When wurtzite aluminium nitride (P6<sub>3</sub>mc, #186) is calculated with DFT (PBEsol), the mean electron effective mass is 0.30 m_e.
When aluminium sulphide (Al<sub>2</sub>S<sub>3</sub>) (R-3c, #167) is calculated with DFT (PBEsol), the mean electron effective mass is 0.45 m_e.
We ran DFT (PBEsol) on Cu2ScAlO4 (P-3m1) and found that its mean electron effective mass is 0.60 m_e.
In experiments on unstrained GaN (zincblende, F-43m), the electron mass is 0.15 m_e (band edge). When zincblende gallium(III) nitride (F-43m, #216) (biaxially strained by +1% in the (110) plane) is calculated with DFT (r2SCAN), the mean electron effective mass is 0.17 m_e.
We ran DFT (PBE) on In<sub>2</sub>Hf<sub>2</sub>O<sub>7</sub> (C2/m, #12) (shear strain of +1.5% between the [010] and [100] directions) (remark: doubtful: the cell may not be fully relaxed) and found that its mean electron effective mass is 0.48 m_e.
When MgZn<sub>2</sub>S<sub>2</sub>Se (P3m1, #156) is calculated with vdW-DF-C09, the mean electron effective mass is 0.16 m_e.
When Pb<sub>2</sub>FeH<sub>6</sub> (Fm-3m, #225) is calculated with DFT (PBE), the mean electron effective mass is 0.68 m_e.
When BeCd3S2Se2 (P3m1) (+0.5% biaxial strain in the (11-20) plane) is calculated with DFT (PBE), the mean electron effective mass is 0.13 m_e.
When BST 50/50 (BaSrTi<sub>2</sub>O<sub>6</sub>) (Pmm2, #25) (+0.8% uniaxial strain parallel to [001]) is calculated with DFT-LDA, the mean electron effective mass is 0.64 m_e.
We ran DFT (r2SCAN) on bismite (bismuth trioxide) (+3% (010) biaxial strain, out-of-plane dimension fixed) and found that its mean electron effective mass is 0.78 m_e.
We ran LDA (VWN) on CuBiNCl (R3m, #160) (remark: doubtful: the gap is so narrow that the bands may be inverted) and found that its mean electron effective mass is 0.29 m_e.
We ran revPBE on Sr<sub>2</sub>ScNbO<sub>6</sub> (I4/m, #87) (remark: doubtful) and found that its mean electron effective mass is 0.80 m_e.
In the lab, unstrained GaSe (phase not stated) shows an electron mass of 0.17 m_e (in the basal plane, direct-gap conduction band minimum). When gamma-gallium(II) selenide (R3m, #160) (biaxially strained by +1% in the (0001) plane) is calculated with DFT (r2SCAN), the mean electron effective mass is 0.14 m_e.
When WMo<sub>3</sub>Te<sub>8</sub> (Pmm2, #25) is calculated with DFT-LDA (remark: doubtful), the mean electron effective mass is 0.54 m_e.
We ran DFT-LDA on ScGaAl<sub>2</sub>N<sub>4</sub> (P-42m, #111) (shear strain of +0.75% between the [001] and [100] directions) and found that its mean electron effective mass is 0.90 m_e.
When GeSi<sub>3</sub> (P3m1, #156) (biaxially strained by +3% in the (0001) plane) is calculated with DFT (r2SCAN) (remark: doubtful), the mean electron effective mass is 0.13 m_e.
We ran DFT (PBEsol) on Pb<sub>3</sub>HfSn<sub>2</sub>O<sub>9</sub> (P4/mmm, #123) and found that its mean electron effective mass is 0.34 m_e.
We ran DFT (r2SCAN) on Sr<sub>2</sub>HfSnO<sub>6</sub> (P4/mcc, #124) and found that its mean electron effective mass is 0.45 m_e.
We ran DFT (PBE) on a 2D slab of ZrPI and found that its mean electron effective mass is 0.58 m_e.
We ran DFT (PBE) on SnSiO<sub>4</sub> (Cmmm, #65) (shear strain of +1.5% between the [010] and [100] directions) and found that its mean electron effective mass is 0.27 m_e.
We ran DFT (PBEsol) on Ba<sub>2</sub>PbGeF<sub>12</sub> (C2/m, #12) and found that its mean electron effective mass is 1.23 m_e.
When GeSi<sub>5</sub>C<sub>6</sub> (P3m1, #156) (fixed SnSi<sub>5</sub>C<sub>6</sub> cell) is calculated with SCAN, the mean electron effective mass is 0.45 m_e.
When InGaAl2N4 (P-42m) (+6.75% shear strain between [110] and [001]) is calculated with DFT (PBEsol), the mean electron effective mass is 0.20 m_e.
When Na<sub>2</sub>CuClBr<sub>2</sub> (P3m1, #156) is calculated with DFT (PBE), the mean electron effective mass is 0.31 m_e.
When Ga<sub>3</sub>AlN<sub>4</sub> (Amm2, #38) is calculated with DFT (r2SCAN), the mean electron effective mass is 0.21 m_e.
When HfZrTiO<sub>6</sub> (P3m1, #156) is calculated with DFT (PBEsol), the mean electron effective mass is 1.88 m_e.
We ran DFT (r2SCAN) on KLaTi<sub>2</sub>O<sub>6</sub> (P4/mmm, #123) (biaxially strained by +2% in the (001) plane) (remark: doubtful) and found that its mean electron effective mass is 0.65 m_e.
When Sn<sub>2</sub>GeSiO<sub>8</sub> (Pmmm, #47) (+2% (100) biaxial strain, out-of-plane dimension fixed) is calculated with DFT (r2SCAN), the mean electron effective mass is 0.23 m_e.
We ran DFT (r2SCAN) on Na<sub>2</sub>BiSbO<sub>6</sub> (R3, #146) (biaxially strained by -0.5% in the (0001) plane) and found that its mean electron effective mass is 0.46 m_e.
We ran DFT (PBEsol) on Hf2SrBaO6 (R3m) and found that its mean electron effective mass is 0.47 m_e.
We ran AM05 on hafnium titanate (HfTiO<sub>4</sub>) (P-42<sub>1</sub>m, #113) (remark: doubtful) and found that its mean electron effective mass is 3.49 m_e.
When ScBiAl<sub>2</sub>O<sub>6</sub> (R3, #146) is calculated with DFT (PBEsol), the mean electron effective mass is 0.58 m_e.